Simulation summary

- Ag2InBSe4 (I-4): r²SCAN mass per unit volume 5.81 g/cm^3, energy above the convex hull of competing phases 32 meV atom⁻¹, E_coh 3.38 eV per atom
- Fe3B4 (Immm), without spin polarization: r²SCAN mass per unit volume 6.66 g/cm^3, E_coh 5.54 eV per atom, total density of states (TDOS) at EF 0.612 per eV per atom
- PbSn4Te5 (I4/mmm): r2SCAN+rVV10 mass per unit volume 6.80 g/cm^3, energy above the convex hull of competing phases 4 meV atom⁻¹, E_coh 3.27 eV per atom
- Rh2NbAl (Fm-3m): r²SCAN mass per unit volume 9.05 g/cm^3, energy above the convex hull of competing phases 139 meV atom⁻¹, E_coh 5.92 eV per atom, total density of states (TDOS) at EF 0.93 per eV per atom
- ordered Hf0.75Ti0.25SnO3 (Pm): r²SCAN mass per unit volume 7.44 g/cm^3, energy above the convex hull of competing phases 138 meV atom⁻¹, E_coh 6.18 eV per atom
- LiAgF2 (R-3m): r²SCAN mass per unit volume 5.36 g/cm^3, energy above the convex hull of competing phases 28 meV atom⁻¹, E_coh 3.69 eV per atom
- CdC5N4H5Cl3 (P2_1/c): r2SCAN+rVV10 mass per unit volume 2.52 g/cm^3, energy above the convex hull of competing phases 163 meV atom⁻¹, E_coh 4.50 eV per atom
- Ca2Cl3F (Ibam): r2SCAN+rVV10 mass per unit volume 2.72 g/cm^3, energy above the convex hull of competing phases 60 meV atom⁻¹, E_coh 4.67 eV per atom
- BaAgHg (P-6m2): r²SCAN mass per unit volume 7.96 g/cm^3, energy above the convex hull of competing phases -2 meV atom⁻¹, E_coh 2.23 eV per atom, total density of states (TDOS) at EF 0.72 per eV per atom
- MnPd12Cu6 (R-3): r²SCAN mass per unit volume 10.75 g/cm^3, energy above the convex hull of competing phases 27 meV atom⁻¹, E_coh 4.12 eV per atom, total density of states (TDOS) at EF 0.82 per eV per atom
- Rb2NaCeBr6 (Fm-3m): r2SCAN+rVV10 mass per unit volume 3.69 g/cm^3, energy above the convex hull of competing phases 74 meV atom⁻¹, E_coh 3.60 eV per atom
- MgCoAs2O7 (P2_1/c): r2SCAN+U mass per unit volume 4.29 g/cm^3, energy above the convex hull of competing phases 4 meV atom⁻¹
- FeCo3Ni3 (R3m): r²SCAN mass per unit volume 8.95 g/cm^3, energy above the convex hull of competing phases 89 meV atom⁻¹, total density of states (TDOS) at EF 0.90 per eV per atom
- Mo3Ni (Pm-3n), without spin polarization: r²SCAN mass per unit volume 10.04 g/cm^3, E_coh 5.32 eV per atom, total density of states (TDOS) at EF 1.046 per eV per atom
- AgMgGaTe3 (C2221): r²SCAN mass per unit volume 5.11 g/cm^3, energy above the convex hull of competing phases 14 meV atom⁻¹, E_coh 2.94 eV per atom
- Ta7Nb8C16Te (P-1), without spin polarization: r²SCAN mass per unit volume 10.65 g/cm^3, E_coh 7.67 eV per atom, total density of states (TDOS) at EF 0.297 per eV per atom